Simulation summary

- La₂CuPtO₆ (P2₁/c, monoclinic): r²SCAN+U occupation n_5d per Pt atom 7.6, normalized first moment of the occupied Pt 5d projected density of states about the VBM -3.70 eV, occupation n_2p per O atom 4.9, normalized first moment of the occupied O 2p projected density of states about the VBM -2.96 eV